Calculated properties

At the DFT (LDA) level, GaAl5As6 (#25) (under biaxial strain of +2.4% in the (001) plane) shows a calculated band gap of 1.1 eV. At the N12-SX level, Mg5Pd4Pt (#123) (+1.12% [100]/[001] shear strain) shows a calculated band gap of 0.0 eV. According to rVV10, C6Al2Cl10N2S4 (#2) (under uniaxial strain of +1% in the [001] direction) has a calculated band gap of 0.8 eV. According to vdW-DF2, ordered AlAs0.8Sb0.2 (#82) (under uniaxial strain of +0.75% in the [001] direction) has a calculated band gap of 1.0 eV.